Computed values

Al/Mo co-substituted rutile TiO2 (2 Al and 1 Mo per 8 f.u., each replacing one Ti), lowest arrangement found, stress-free, space group Imm2, the ideal rutile cell's axes a ≤ b by PBEsol on r²SCAN+rVV10 geometries (remark: not checked against measurements; functionals give different space groups) => mean Born effective charge of Mo along c 8.75 e
first transition state in the aqueous cleavage of the Si-N bond of Si(NH2)F2-NHSiH3 (a cluster model of silicon nitride) by two HF, 3 further explicit waters, etchant at 1 mol/L, its parts already together, associative path; at this point: Si-F forms by B3LYP-D4/C-PCM => Si-N distance (bond to the leaving group) 1.661 Å, magnitude of the imaginary frequency 50 cm-1, Si-F distance (forming bond) 3.135 Å, angle between the forming bond and the bond to the leaving group 63 degrees
amorphous In-Zn oxide (In:Zn = 1:1), O atom (bonded to 2 In and 2 Zn; 3.56 Å from the defect) at an O vacancy holding two H (charge 0; as two H on metals; the missing O was bonded to 3 In and 1 Zn; nearest metals Zn at 1.9 Å, In at 2.1 Å, In at 2.2 Å, In at 2.8 Å and In at 3.0 Å) by HSE06 on r²SCAN geometries (remark: such values missed their lab check; a learned potential made the glass) => quadrupole coupling C_Q of ¹⁷O 2.23 MHz
reaction Ti(CH3CH(CH3)O)4* → Ti(CH3CH(CH3)O)3(CH3C(CH3)O)* + H* on Si-terminated C54-TiSi2(111) by harmonic transition-state theory on RPBE//rev-vdW-DF2 (remark: DFT didn't follow the whole path; the reactant is unbound in this method, so this means little) => log10 of the forward rate constant in s⁻¹ (200 °C) -3.4, log10 of the forward rate constant in s⁻¹ (300 °C) -0.7, log10 of the forward rate constant in s⁻¹ (400 °C) 1.2